Within DFT (r2SCAN), Cu2CaO4 (space group I4_1/amd) is found to have an enthalpy of formation of -1.44 eV/atom.

Ag11Sb (010) (space group Cmcm) was studied in DFT (r2SCAN), where its vacuum work function equals 4.48 eV.

2H-SnS2 (space group P-3m1) was studied in HSE06+D3, where its V/N equals 21.8 Å³/atom.

Nb-doped MoTe2 (10^19.3 cm⁻³) grown at 800 °C with an anion share of 0.3 was studied in r2SCAN (remark: an upper limit), where its log10 of the compensating charge density in cm⁻³ equals 12.

A (110) slab of farringtonite (magnesium phosphate) was studied in DFT (r2SCAN), where its ionisation energy equals 7.22 eV.

Within HSE06 defect energies in mass action, 4H-SiC, doped with 10^17.4 cm⁻³ Al, grown at 1200 °C with anion share 1 (remark: an upper limit) is found to have a log10 of the compensating charge density in cm⁻³ of 12.

MgNaSbO4 (space group P1) (element: Na, temperature: 600, vacancies: 2) was studied in PET-MAD corrected by r2SCAN, by classical dynamics (remark: an upper limit), where its log10 of the Na tracer diffusion coefficient (or its upper bound) at 600 K with 2% Na vacancies, from MD with a DFT-corrected potential equals -6.11 cm²/s and its log₁₀ of the 600 K Na ionic conductivity σ (Na vacancy fraction 2%, may be an upper limit) equals -1.21 log₁₀ of S/cm.

ClV⁺ in strained 3C-SiC (3 back Sn atoms, ε = (+0.4, −2, −2)%) was studied in r2SCAN hyperfine tensor, where its anisotropic hyperfine constant b of ¹³C at C1 equals 21.2 MHz.

BaScCu8 (space group R3m) (compare: mixture) was studied in PBE against the same mixture, where its PBE energy relative to the mixture of competing phases equals 86 meV/atom.

Be-doped (10^20.4 cm⁻³) BP alloyed with 15% BAs and grown at 725 °C with an anion share of 0.6 was studied in r2SCAN, where its acceptor ionisation energy equals 0.0687 eV.

Within DFT (r2SCAN), NiY2BaO5 (space group P4/mbm) is found to have a G of 83 GPa and a Young's modulus of elasticity of 211 GPa.

A H interstitial defect in sodium hexachlororhodate(III) (space group P-31c) was studied in r2SCAN, against HSE06's band edges, where its ionization energy of the deepest defect level, measured from the nearer band edge equals 1.64 eV, its depth of the hydrogen interstitial donor level below the conduction band edge equals 1.64 eV and its acceptor level above the VBM equals 2.22 eV.